First-principles data

N_O with added F near the a-SiO2/a-InGaZnO4 interface, depth in a-InGaZnO4 = 1.3 Å, relative to interface 1 by TASK (remark: one site in one model; a metastable level in HSE06; the glass itself may hold the carrier; includes a wider rearrangement of the stack; an unsure charge correction; its depth differs with its charge; the same calculation in HSE06 missed its lab check) → (+3/+2) charge transition level above the a-InGaZnO4 VBM 0.65 eV, (+2/+1) charge transition level above the a-InGaZnO4 VBM 2.08 eV, (+1/0) charge transition level above the a-InGaZnO4 VBM 2.16 eV
extra N atom at an interstitial site near the amorphous Al2O3/amorphous InGaZnO4 interface, 1.1 Å into the amorphous InGaZnO4 from interface 1, bonded to 1 Ga + 2 O at charge +3, bonded to 1 Al + 1 Ga + 1 O + 1 Zn at charge -1 by TASK (remark: one site in one model; a metastable level in HSE06; the same calculation in HSE06 missed its lab check) → (+2/+1) charge transition level above the a-InGaZnO4 VBM 1.09 eV